With DFT (PBEsol), we obtain for Ta_3 adsorbed on pristine β-Mo₂N(001) (lowest-energy structure found, unreacted with the surface) (remark: the same calculation in r2SCAN+rVV10 missed its lab check; rests on an intact structure that is metastable against reacting with the surface) an energy per atom to break the cluster up completely into isolated adatoms on the surface of 0.40 eV, an adatom detachment energy (one atom, final state an isolated adatom) of 0.77 eV, an E_form per atom (vs. bulk metal) of 1.46 eV and a cluster binding energy per atom with respect to atoms in vacuum (> 0 if bound) of 7.47 eV.

Calculations on iridium cluster (n = 4) on a graphene support (lowest-energy structure found, unreacted with the surface) with r²SCAN+rVV10 (remark: this method missed its lab check) yield an energy per atom to break the cluster up completely into isolated adatoms on the surface of 2.54 eV, an adatom detachment energy (one atom, final state an isolated adatom) of 3.58 eV, an E_form per atom (vs. bulk metal) of 3.87 eV, a cluster binding energy per atom with respect to atoms in vacuum (> 0 if bound) of 3.71 eV and a fragmentation energy, N → 2 + 2 atoms, both fragments adsorbed of 3.77 eV.

With r²SCAN+rVV10, we obtain for an adsorbed Cu cluster of 2 atoms on alpha-cristobalite SiO₂ (101) having 4.9 NH₂ sites per nm² (lowest-energy structure found, unreacted with the surface) (remark: this method missed its lab check; may include a change of the surface itself; the surface is metastable, as it has a lower form) an energy per atom to break the cluster up completely into isolated adatoms on the surface of 1.00 eV, an adatom detachment energy (one atom, final state an isolated adatom) of 1.99 eV, an E_form per atom (vs. bulk metal) of 2.08 eV and a cluster binding energy per atom with respect to atoms in vacuum (> 0 if bound) of 2.06 eV.

With RPBE, we obtain for Rh_4 cluster adsorbed on Ir(111) (lowest-energy structure found, unreacted with the surface) (remark: the same calculation in r2SCAN+rVV10 missed its lab check; a larger cell may hold a lower, longer shape) an energy per atom to break the cluster up completely into isolated adatoms on the surface of 0.37 eV, an adatom detachment energy (one atom, final state an isolated adatom) of 0.49 eV, an E_form per atom (vs. bulk metal) of 0.65 eV, a cluster binding energy per atom with respect to atoms in vacuum (> 0 if bound) of 4.34 eV and a fragmentation energy, N → 2 + 2 atoms, both fragments adsorbed of 0.73 eV.